gas-phase ion-pair formation e⁻ + Mg(OH)(OMe) → Mg(OMe)⁺ + OH⁻ + e⁻ | r²SCAN-D4//ωB97X-D3(BJ) (remark: not checked against measurements) | thermochemical threshold energy at 0 K 10.27 eV
NiSi2 (nickel disilicide) [No. 225], freestanding nanowire (growth direction [110], diameter 1.34 nm), longitudinal transport at 300 K, one 41-atom Ni14Si27 unit per period | RPBE on rescaled r²SCAN geometries (remark: not checked against measurements) | ballistic conductance (Fermi level shifted by -0.2 eV) 8.84 G₀ | ballistic conductance (Fermi level shifted by -0.1 eV) 7.28 G₀ | ballistic conductance (Fermi level shifted by +0.1 eV) 9.18 G₀ | ballistic conductance (Fermi level shifted by +0.2 eV) 10.5 G₀
amorphous InGaZnO4 (cooled at 3 K/ps), H atom (of a hydroxyl; nearest O at 0.988 and 1.82 Å; its O has Zn at 2.11 Å (which has 5 O), In at 2.24 Å (6 O), Zn at 2.48 Å (5 O)) at interstitial H (charge -1; as a hydroxyl; nearest metals In at 2.5 Å, In at 2.5 Å, In at 2.7 Å, Zn at 2.8 Å and Zn at 2.8 Å) | HSE06 on r²SCAN geometries (remark: such values missed their lab check, which had only other elements; a learned potential made the glass; it may ionize in a larger cell; metals trap two of the electrons, and in HSE06 such forms are almost never as stable as charge +1; includes a lasting rearrangement of the glass) | quadrupole coupling C_Q of ²H 0.221 MHz | field-gradient asymmetry η 0.06
Ni5Al3 [Cmmm], Ni on Al's site paired with one Al vacancy, with the a axis shorter than b | r2SCAN (remark: not checked against measurements; a lower path may exist; a lower form of the defect may exist) | migration volume (along a) 2.5 Å³ | Vineyard attempt frequency (along a) 51 THz | magnitude of the saddle's imaginary frequency (along a) 3.6 THz
unsupported (111) nanosheet comprising 2 cationic layers of c-ZrO2 (Fm-3m), adsorbate-free, no symmetry breaking allowed | r²SCAN+rVV10 (remark: not checked against measurements; keeps its phase only while its symmetry is held; the k-mesh can miss a band edge) | ionisation energy (mean of both faces) 7.25 eV | electron affinity (mean of both faces) 2.78 eV | calculated band gap (counting any surface states) 4.46 eV
gas-phase dissociative ionization e⁻ + AlMe3(CO) → AlMe2(CO)⁺ + CH3 + 2 e⁻ | ωB97M-V//ωB97X-D3(BJ) (remark: not checked against measurements) | thermochemical threshold energy at 0 K 9.24 eV
H migration (inward) at PtSi(011) (Si termination), axes b < a < c, 1.3 H atoms/nm², from its most stable site on the surface to that up to 2.37 Å deep, no tunneling | BEEF-vdW + harmonic transition-state theory on rescaled rev-vdW-DF2 geometries and vibrations (remark: not checked against measurements; run without spin, though it may be magnetic) | log10 of the rate constant in s⁻¹ (200 °C) -8.8 | log10 of the rate constant in s⁻¹ (300 °C) -4.9 | log10 of the rate constant in s⁻¹ (400 °C) -2.2
Mo (molybdenum) [No. 229], freestanding (111) thin film (t = 0.73 nm), 8 atomic layers thick, top surface covered by an ordered nitrogen overlayer at 5.8 atoms nm⁻², T = 300 K, current ∥ [10-1] | RPBE on rescaled r²SCAN geometries (remark: not checked against measurements) | ballistic conductance per width (Fermi level shifted by -0.2 eV) 5.29 G₀/nm | ballistic conductance per width (Fermi level shifted by -0.1 eV) 5.20 G₀/nm | ballistic conductance per width (Fermi level shifted by +0.1 eV) 3.68 G₀/nm | ballistic conductance per width (Fermi level shifted by +0.2 eV) 5.53 G₀/nm